Ti3Ni4Ge4 (titanium nickel germanide) in Immm by r2SCAN => longest distance from Ni to its first shell of neighbours 2.774 Å
wolframite-type NiMoO4 in P2/c, +0.8% uniaxial strain along [010] by HSE06 => longest distance from Ni to its first shell of neighbours 2.120 Å, mean transverse strain -0.239 %
MnPt4CoNi3 intermetallic in Imm2, +2% equibiaxial strain in (001) by PBEsol => longest distance from Ni to its first shell of neighbours 2.791 Å, strain normal to the (001) plane -1.523 %
ZnNi5 intermetallic in Cmmm, ε_[100] = +3%, uniaxial by PBEsol => longest distance from Ni to its first shell of neighbours 2.519 Å, mean transverse strain -1.056 %
Mn7Ni intermetallic in Pmmm by PBEsol (remark: doubtful) => longest distance from Ni to its first shell of neighbours 2.472 Å
Zr2IrNiGe4 (zirconium iridium nickel germanide) in Pm, ε_[001] = -1.5%, uniaxial by r2SCAN => longest distance from Ni to its first shell of neighbours 2.471 Å, mean transverse strain 0.627 %
Ta2IrNi8 intermetallic in C2/m, +1.5% equibiaxial strain in (001) by r2SCAN => longest distance from Ni to its first shell of neighbours 2.691 Å, strain normal to the (001) plane -1.481 %
Mn3Fe2Ni2 intermetallic in Imm2, at a pressure of 10 GPa by PBEsol (remark: doubtful) => longest distance from Ni to its first shell of neighbours 2.452 Å, change in volume -4.814 %
Co5Ni3 intermetallic in Cmmm, ε_[100] = +1.5%, uniaxial by r2SCAN => longest distance from Ni to its first shell of neighbours 2.504 Å, mean transverse strain -0.640 %
Sc2Ni2Zn in Immm, at 6 GPa by r2SCAN => longest distance from Ni to its first shell of neighbours 2.762 Å, change in volume -4.657 %
Mg2Ni10As3P in C2, +1.5% equibiaxial strain in (010) by r2SCAN => longest distance from Ni to its first shell of neighbours 2.744 Å, strain normal to the (010) plane -1.650 %
BaYb2NiO5 (barium ytterbium nickel oxide) in Immm, ε_[001] = -0.75%, uniaxial by HSE06 => longest distance from Ni to its first shell of neighbours 1.869 Å, mean transverse strain 0.202 %
Ni3Ag2In intermetallic in C2, at a pressure of 20 GPa by r2SCAN => longest distance from Ni to its first shell of neighbours 2.872 Å, change in volume -10.07 %
HfNiSi3 in P2/m, +0.8% biaxial strain in the (100) plane by r2SCAN => longest distance from Ni to its first shell of neighbours 2.235 Å, strain normal to the (100) plane -0.523 %
PtNiSi2 (platinum nickel silicide) in Pm, -1.6% equibiaxial strain in (001) by r2SCAN => longest distance from Ni to its first shell of neighbours 2.863 Å, strain normal to the (001) plane 1.633 %
Mo2WCo5Ni4 intermetallic in Pmm2 by r2SCAN => longest distance from Ni to its first shell of neighbours 2.586 Å